Formula & Space group & Case & Theory & Remark & Result \\
\hline
cassiterite (SnO2) & - & Ni incorporated on the Sn sublattice, charge -1, spin 3/2, about D2h symmetry, nucleus: Sn with 6 O at 2.06 to 2.07 Å, 5.74 Å from the atom with the most spin, mean of 8 alike & hybrid DFT (HSE06) & the ground state is unsure & net unpaired spin inside the atomic Voronoi polyhedron 0.000 electrons \\
ferroelectric o-phase (Pca21) Hf0.5Zr0.5O2 (001) layer between two grounded Mo (110) contacts & - & 8 cation planes thick, ordered alloy, bcc Mo strained to fit the film, abrupt single-domain model, polarization counted from cubic fluorite, with Nb in place of the metal of the electrode's first plane at its top interface, polarized toward the top interface & RPBE on r2SCAN+rVV10 geometries & not checked against measurements & n-type barrier-height shift at the top interface compared with the unmodified one -0.27 eV \\
N on O's site in amorphous In-Ga-Zn oxide (In:Ga:Zn = 2:1:3) & - & at an O site originally bonded to Ga at 1.86 Å, Zn at 1.95 Å, Ga at 1.95 Å & HISS & a learned potential made the glass; not checked against measurements, and a related check on crystals missed; a single hole may be bound too weakly; one site in one model & effective electron–electron correlation energy U -0.96 eV \\
adsorbate-free Ge(100) with tilted dimers in a p(2×2) arrangement & - & band of the rock of CH3 bonded to N (mixed with the antisymmetric N-C stretch of CH3 bonded to N; the 3rd highest in wavenumber of 3 such; 7 modes per cell) at the reacting site after the step Hf(NMe2)4 → Hf(NMe2)3* + NMe2*, 1.3 nm² cell & r2SCAN+rVV10 & the product may have lower forms & intensity-weighted harmonic frequency ΣI_iω_i/ΣI_i 1079 cm⁻¹; harmonic frequency ω of the deuterated analog (D for H) 830 cm⁻¹ \\
MeCpH adsorbed on Hf/N-terminated HfN(100) & - & MeCpH: 1-methylcyclopentadiene & rev-vdW-DF2 & - & adsorption-induced change in zero-point energy -0.04 eV; net Bader charge of the adsorbate -1.20 e; change in work function due to adsorption of one adsorbate per 1.03 nm² 0.39 eV; highest harmonic vibrational frequency of the adsorbate 3059 cm⁻¹ \\
amorphous Ga-Zn oxide (Ga:Zn = 5:1) & - & Ga atom (bonded to 4 O; 2.82 Å from the defect) at interstitial H (charge -1; as H on metal; nearest metals Ga at 1.5 Å, Zn at 2.1 Å, Ga at 2.5 Å, Ga at 2.8 Å and Ga at 2.9 Å) & LAK on r2SCAN geometries & such values missed their lab check; a learned potential made the glass; usually not the lowest form at this charge; the sign means little, as η is near 1 & nuclear quadrupole coupling constant C_Q of ⁷¹Ga 12.3 MHz \\
cubic ordered AlSb0.75As0.25 & No. 215 & K at an interstitial site, an ordered alloy & HSE06 + a hydrogenic model with r2SCAN's band mass & a lower state may be missing; spin-orbit coupling matters here, and is left out; this method missed its lab check & trap level E_t − E_v (0/+) 1.40 eV; donor ionization energy (0/+) 0.02 eV \\
hexagonal Zr & No. 194 & Li at an interstitial site & optB86b-vdW on r2SCAN geometries & not checked against measurements & heat of solution of Li from bulk lithium 2.44 eV \\